Computed values

Formula & System & Functional & Remark & Result \\
\hline
rutile-type TiO$_2$ & film orientation: (001), strain: 25% of the misfit to SnO$_2$, space group: I212121 & DD-PBE0 on r2SCAN+rVV10 geometries & not checked against measurements; its symmetry isn't settled & calculated VBM–CBM gap 3.04 eV \\
the gas-phase dissociative ionization e⁻ + InCl2(OtBu) → InCl(OtBu) + Cl⁺ + 2 e⁻ & - & ωB97M-V//ωB97X-D3(BJ) & not checked against measurements & 0 K thermochemical threshold energy 16.75 eV \\